Compound	Symmetry	Theory	Remark	m_h* (harmonic average over directions) [m_0]
Bi2GeSb2Te7	P-3m1	LDA	-	0.114
GeHfO3	P21/m	r2SCAN	doubtful	1.589